Formula & System & Theory & Remark & Result \\
\hline
Co at the coincidence interface of Cu(111) with β-Si3N4(0001) & most stable site, one solute atom per 0.50 nm², matched at 9:1 surface cells, rotated by 0°, Si3N4 strained by -0.3% and -0.3% & r2SCAN & an idealized interface, with no sites tried inside the Si3N4 & shortest Co–N interatomic distance involving the solute 1.94 Å; shortest Co–Si interatomic distance involving the solute 2.40 Å; shortest Co–Cu interatomic distance involving the solute 2.45 Å; QTAIM charge of the Co solute 0.25 e; Hirshfeld-partitioned magnetic moment of solute Co 1.53 μ_B; cobalt solute atomic volume from Voronoi analysis 12.0 Å^3 \\
Co at the Ru(0001)/TiN(111) coincidence interface with N-terminated TiN & optimal segregation site, A = 1.01 nm² per solute, coincidence lattice of 16:13 surface meshes, azimuthal rotation 13.9°, TiN strained by 0.3% and 0.3% & r2SCAN & an idealized interface, with no sites tried inside the TiN & shortest Co–N interatomic distance involving the solute 2.18 Å; shortest Co–Ru interatomic distance involving the solute 2.65 Å; shortest Co–Ti interatomic distance involving the solute 2.90 Å; QTAIM charge of the Co solute 0.57 e; Hirshfeld-partitioned magnetic moment of solute Co 2.00 μ_B; cobalt solute atomic volume from Voronoi analysis 12.6 Å^3 \\